Computed values

| crystal | symmetry | system | theory | remark | result |
|---|---|---|---|---|---|
| amorphous InGaZnO4 of low density (4.75 g/cm³) | - | Zn atom (bonded to 5 O at 1.90 to 2.37 Å), defect-free, quenched sample 2 | HSE06 on r2SCAN geometries | such values missed their lab check; a learned potential made the glass | nuclear quadrupole coupling constant C_Q of ⁶⁷Zn 16.3 MHz |
| α-cristobalite SiO2(101) (Si-H coverage 4.9 nm⁻²) | - | reaction Si-H* + Ru(tmm)(CO)3 → Si-Ru(CO)3(tmm·H)* (Ru(tmm)(CO)3 = tricarbonyl(trimethylenemethane)ruthenium), 1.63 nm² cell, gas at 10 Pa | transition-state theory on optB88-vdW//r2SCAN+rVV10 | r2SCAN+rVV10 missed its lab check on sticking probabilities; with estimated vibrations | log₁₀ of the net reaction rate per surface site (s⁻¹) at 150 °C, side reactions ignored -23.4; log₁₀ of the net reaction rate per surface site (s⁻¹) at 250 °C, side reactions ignored -18.8; log₁₀ of the net reaction rate per surface site (s⁻¹) at 350 °C, side reactions ignored -15.6; log₁₀ of the net reaction rate per surface site (s⁻¹) at 450 °C, side reactions ignored -13.3 |
| 180° domain wall on (110) in polar orthorhombic (Pca21) HfO2 | - | with the tetragonal pattern reversed and the polar layers in register | GGA-PBEsol | not checked against measurements | domain wall energy 165.7 mJ/m²; barrier for the whole wall to move one step, with oxygen staying in its cation tetrahedron 627.9 mJ/m²; polarization step across the wall, oxygen staying in its cation tetrahedron 108.7 μC/cm² |
| CF3COOH adsorbed on the clean Si-Co-Si-terminated CoSi2(111) surface | - | coverage 0.91 per nm², intact | r2SCAN+rVV10 | distant slab atoms move, so it may depend on the cell's size; at best metastable, as a reacted form is lower in r2SCAN+rVV10 | distortion energy of the surface on adsorption 0.92 eV; adsorbate deformation energy 3.67 eV; E_int between the deformed adsorbate and surface -5.79 eV; ΔEc,nl on adsorption (nonlocal dispersion term) -0.40 eV |
| bare Mo(110) | - | Al atom (bonded to 4 Mo of the surface) of the adsorbed product of the step AlMe* → Al* + Me* (earlier: AlMe3 monomer dissociates at its bond to Me, then the fragment gives Me to the face), coverage 0.89 per nm² | PBEsol ΔSCF on r2SCAN+rVV10 geometries | not checked against measurements; the product may have lower forms | core-level Al 2p3/2 binding-energy shift (relative to Al bonded to 3 C in gaseous AlMe3, after adding the adsorbate-free surface's work function) -2.62 eV |
| clean ruthenium (0001) versus OH-terminated amorphous SiO2 (4.1 OH/nm²) | - | initial uptake of tricarbonyl(1,3-cyclohexadiene)ruthenium after the inhibitor acetylacetone (enol) (100 Pa; a layer with a one-molecule gap in each cell wherever it stays), precursor at 10 Pa | transition-state theory on rev-vdW-DF2//r2SCAN+rVV10 (no better than guessing on published processes) | this method missed its lab check on sticking probabilities; first steps on ideal surfaces, not a film's selectivity; one patch of a glass that a learned potential made; the limits are for a further step that takes 1 s or no time; the slab has a lower form; this approach missed its lab check on selectivity; uptake on Ru(0001) may be too high; uptake on SiO2 may be too low | lower limit of log10 of the uptake-rate ratio Ru(0001)/SiO2 at 150 °C 5.1; lower limit of log10 of the uptake-rate ratio Ru(0001)/SiO2 at 250 °C 5.2; lower limit of log10 of the uptake-rate ratio Ru(0001)/SiO2 at 350 °C 5.3; log10(uptake rate on Ru(0001) / uptake rate on SiO2) at 150 °C, upper limit 14.5; log10(uptake rate on Ru(0001) / uptake rate on SiO2) at 250 °C, upper limit 14.6; log10(uptake rate on Ru(0001) / uptake rate on SiO2) at 350 °C, upper limit 12.9 |
| bare Ru(0001) | - | reaction Ta(NMe2)5 → C10H29N5Ta* + H* (by C-H scission; Ta(NMe2)5 = pentakis(dimethylamido)tantalum) at a full inhibitor layer of acetic acid (bound by AcOH → C2H3O2* + ½ H2; 7.6 per nm²), less one molecule per cell,, 1.57 nm² cell, gas at 10 Pa | transition-state theory on r2SCAN+rVV10 | not checked against measurements; a product has no bond to the surface, and might desorb; assumes that the H is carried off; with estimated vibrations | log₁₀ of the net reaction rate per surface site (s⁻¹) at 150 °C, side reactions ignored -19.2; log₁₀ of the net reaction rate per surface site (s⁻¹) at 250 °C, side reactions ignored -16.8; log₁₀ of the net reaction rate per surface site (s⁻¹) at 350 °C, side reactions ignored -15.1 |
| zinc-blende GaAs | F-43m | Hf on Ga's site, charge +1 | r²SCAN | such values missed their lab check; one k-point can split like atoms by about 0.3 eV | As 3d ΔBE (initial state, defective minus perfect crystal, 4-atom average at 2.6 Å from the defect center) 0.06 eV; As 3d XPS binding energy shift from the pristine host (initial-state approximation, one atom 4.7 Å away from the defect center) 0.22 eV |
| Si(110) surface with each topmost Si atom capped by one hydrogen atom | - | reaction Si-H* + SiHCl3 → Si-SiCl3* + H2, 1.25 nm² cell | r2SCAN+rVV10 | not checked against measurements | ΔEr for forming the adsorbed products from the non-interacting reactants -0.06 eV; reaction energy to the fully separated products, referenced to the separated reactants -0.01 eV; product desorption energy 0.04 eV |